orthorhombic MnFe5CoNi (Immm) | PBEsol | magnetic moment 2.03 μB per atom
BaZn2Si (Cmcm) | PET-OMat-S (machine-learned potential) | shear modulus (Hill average) 18.28 GPa | Young's modulus (Hill average) 47.46 GPa | energy relative to the R3m structure -15.06 meV/atom | Poisson's ratio (Hill average) 0.298 | longitudinal speed of sound in a polycrystal 3.488 km/s | transverse speed of sound in a polycrystal 1.872 km/s
monoclinic ZrPtS4 (P2/m), uniaxial [001] strain of -0.5% | optB88-vdW | electron effective mass 0.44 electron masses
trigonal NbIrCuAl5 (P3m1) | HSE06 | density of states within about 0.2 eV of the Fermi level 0.334 states/eV per atom
Cs2Na2HfSe4 (C222), on the lattice of Cs2Ag2HfSe4 | PBEsol | hole mass (harmonic mean over directions) 1.131 m_e
K2NiF4-type potassium tetrafluoromanganate(II) | r2SCAN | density 3.035 g/cm³ | mean distance to the nearest neighbour 2.229 Å | lattice constant a 4.164 Å | lattice constant c 13.20 Å | mean distance from the K site to its 9 nearest neighbours 2.856 Å; vs experiment: density 3 g/cm³ (K2NiF4 type, pycnometry), a = 4.171, c = 13.259 Å (K2NiF4 type, tetragonal, single crystal, 300 K, neutron diffraction)
Cs2MgGeS4 (I-42m) | TASK | theoretical band gap 3.95 eV
tetragonal V2NbGa2 (P4/mbm) | LAK | density of states within about 0.2 eV of the Fermi level 0.453 states/eV per atom
triclinic C6H6AlIO2 (P-1), under 0.5 GPa pressure | r2SCAN+D3(BJ) (remark: doubtful) | electron effective mass 4.25 electron masses
Fe2Sb3 (R-3c), +1.5% biaxial strain in the (0001) plane | BLYP | density of states within about 0.2 eV of the Fermi level 0.757 states/eV per atom | spin polarisation near the Fermi level -24.49 % | largest spin moment on one atom 0.698 μB
cubic WIrCoCu (F-43m), under 6 GPa pressure | r2SCAN | density of states within about 0.2 eV of the Fermi level 0.530 states/eV per atom | mean Fermi velocity 3.196 10⁵ m/s | spin polarisation near the Fermi level 65.75 % | largest spin moment on one atom 1.362 μB
orthorhombic ZrTaAu8 (Cmmm) | SCAN (remark: doubtful: it includes the strain energy of another functional's geometry) | formation energy -0.23 eV per atom